| crystal | symmetry | system | theory | remark | work function [eV] |
|---|---|---|---|---|---|
| hexagonal NbSSe | P6$_3$mc | two-dimensional crystal, 3L | r2SCAN meta-GGA | doubtful | 5.79 |
| trigonal Ti$_3$SnS$_8$ | P$\bar{3}$m1 | two-dimensional crystal, layer number N = 1 | DFT-LDA | - | 6.21 |
| HfTeS$_2$ | - | Cl dopant on a Te site in a sheet, 25% Cl-doped | DFT-LDA | doubtful | 5.38 |
| (110) cubic VNiP surface | F$\bar{4}$3m | 9.5-Å-thick slab | DFT (PBEsol) | - | 4.57 |